Computed values

InCl3 + clean bixbyite In2O3(111) system, molecularly adsorbed at 0.56 per nm² by r2SCAN+rVV10 (remark: not checked against measurements; counts from the monomer, though the vapour can be largely dimers) -> electronic adsorption energy ΔE_ads, exothermic negative -2.79 eV
non-crystalline Ga-Zn oxide of metal composition Ga:Zn = 1:1, Zn atom (neighbours O at 1.95, 1.95 and 2.05 Å; nearest metal Ga at 2.64 Å; 4.6 Å from the defect) at an O vacancy holding one H (charge 0; as H on metal; the missing O was bonded to 2 Ga and 2 Zn; nearest metals Zn at 1.9 Å, Zn at 2.0 Å, Ga at 2.4 Å, Ga at 2.4 Å and Zn at 3.1 Å) by HSE06 on r2SCAN geometries (remark: not checked against measurements; a learned potential made the glass; the isotropic part lacks core polarization; this form is never the stable one in HSE06) -> isotropic ⁶⁷Zn hyperfine coupling constant 199 MHz, smallest-magnitude principal value of the ⁶⁷Zn hyperfine tensor 189 MHz, ⁶⁷Zn hyperfine principal value (intermediate in magnitude) 190 MHz, principal ⁶⁷Zn hyperfine coupling constant of largest magnitude 217 MHz
near-interfacial oxygen vacancy in the Al2O3/Si(001) system, 3.8 Å inside the a-Al2O3 layer, measured from interface 2 at the lower Si (001) face, site with 3 Al neighbours by HSE06 (remark: one site in one model) -> M_tot (spin) for charge state +2 0.00 μ_B, shortest Al···Al separation across the vacancy, charge state +2 3.45 Å
Cu in No. 225, Pb on Cu's site at the coherent twin boundary on (111) by PBEsol on r2SCAN geometries (remark: not checked against measurements) -> segregation energy at the site closest to the fault plane (negative = bound) -0.062 eV
β-Si3N4(0001) with 6.0 NH2 and 6.0 NH per nm², C atom (in CH5InN; bonded to 3 H and In) of the adsorbed product of the step N-InMe2* + NH3 → N-InMe(NH2)* + CH4 (earlier: InMe3 binds at N-H and loses Me as CH4), coverage 0.67 per nm² by PBEsol ΔSCF on r2SCAN+rVV10 geometries (remark: its lab check passed, but had no case like this; the product may have lower forms) -> carbon 1s ionisation energy referred to the adsorbate-free surface's vacuum level after calibration against a single measured line 287.84 eV
InGaZnO4 (amorphous), In atom (neighbours O at 2.04, 2.04, 2.12 and 2.13 Å; nearest metal Zn at 3.08 Å; 2.44 Å from the defect) at an O vacancy (charge +1; the missing O was bonded to 2 In, 1 Ga and 1 Zn; nearest metals Zn at 2.2 Å, In at 2.2 Å, In at 2.4 Å, Ga at 2.8 Å and Zn at 3.2 Å) by r2SCAN (remark: not checked against measurements; a learned potential made the glass; it may ionize in a larger cell; this method's Ga and In couplings were 30 to 70% too small in two measured radicals; the isotropic part lacks core polarization; this form is never the stable one in HSE06) -> isotropic hyperfine constant A_iso of ¹¹⁵In 363 MHz, weakest principal hyperfine coupling to the indium-115 nucleus 352 MHz, principal value of A(¹¹⁵In) with the second-largest magnitude 355 MHz, principal hyperfine parameter A_ii of ¹¹⁵In (largest in magnitude) 384 MHz
bare, unpassivated (10-10) AlN, O atom (bonded to C, and to Al of the surface) of intact adsorbed HCOOH, areal coverage of 1.08 per square nanometer by r2SCAN on r2SCAN+rVV10 geometries (remark: at best metastable, as a reacted form is lower) -> ground-state QTAIM charge of O -1.35 e, Bader charge on O in the core-hole state, including the charge of the hole -0.75 e, increase in the adsorbate's Bader electron population with the core hole (an overestimate of the charge transfer) 0.30
zinc-blende-type ZnO alloyed with Be at a cation fraction of 41.7%, fully relaxed, single Zn28Be20O48 SQS by HSE06 on r2SCAN+rVV10 geometries (remark: this method missed its lab check) -> calculated bandgap (counting any defect levels) 3.9 eV